Relaxed structures from a DFT study of the aqueous cleavage of the Si-P bond of SiH2(OH)-PH2 (a cluster model of phosphorus-doped silicon) by acid hydrolysis with H3O⁺; 3 further explicit waters

They can include metastable forms and fragments. Learned potentials proposed many of the starting structures.

The reactants' complex (14 H, 5 O, 1 P and 1 Si atoms, charge +1, singlet), relaxed in B3LYP-D4 in a continuum of water:
21
pbc="F F F"
O 0.664 0.369 1.711
Si 1.343 1.732 1.044
P 0.402 2.138 -0.979
O -1.15 -1.828 -0.528
O 1.256 -2.039 0.518
O -0.788 -0.548 -2.716
O -2.004 -0.127 1.171
H 0.932 -0.503 1.328
H 1.098 2.82 2.017
H 2.798 1.539 0.828
H -0.706 2.879 -0.491
H 1.213 3.266 -1.274
H -0.221 -2.002 -0.178
H -1.573 -1.168 0.147
H -1.043 -1.329 -1.423
H 1.435 -2.803 1.091
H 1.994 -2.006 -0.113
H -1.61 -0.321 -3.181
H -0.413 0.309 -2.423
H -1.126 0.131 1.539
H -2.5 -0.509 1.912

The products' complex (14 H, 5 O, 1 P and 1 Si atoms, charge +1, singlet), relaxed in B3LYP-D4 in a continuum of water:
21
pbc="F F F"
O 1.928 -0.568 -1.388
Si 1.057 -1.778 -0.666
P -2.968 0.266 -0.635
O 0.396 0.24 2.564
O -0.503 1.844 0.829
O 1.278 -1.821 0.976
O 1.345 2.071 -0.885
H 2.87 -0.701 -1.586
H 1.445 -3.079 -1.248
H -0.352 -1.408 -0.857
H -4.303 0.735 -0.709
H -3.28 -1.038 -0.178
H 1.047 2.506 -1.7
H -0.295 -0.079 3.166
H -2.839 -0.072 -2.005
H -1.278 1.405 0.385
H 2.064 -2.255 1.347
H -0.154 1.184 1.559
H 0.244 1.955 0.108
H 1.591 1.151 -1.146
H 0.707 -0.555 2.067

An intermediate (14 H, 5 O, 1 P and 1 Si atoms, charge +1, singlet), relaxed in B3LYP-D4 in a continuum of water:
21
pbc="F F F"
O -0.926 1.435 1.786
Si -2.281 1.015 1.001
P -2.046 -1.167 0.242
O 1.368 1.588 0.5
O 2.657 -0.758 0.777
O -0.258 0.405 -1.361
O 1.345 -1.838 -1.383
H -0.04 1.533 1.324
H -2.618 1.794 -0.204
H -3.386 0.933 1.972
H -2.385 -1.346 -1.105
H -0.745 -1.654 0.407
H 1.944 0.789 0.654
H 1.938 2.368 0.565
H 0.366 1.007 -0.897
H 2.275 -1.214 -0.015
H 3.616 -0.757 0.633
H -0.581 0.894 -2.132
H 0.75 -1.065 -1.528
H -2.868 -2.055 0.955
H 1.877 -1.906 -2.191
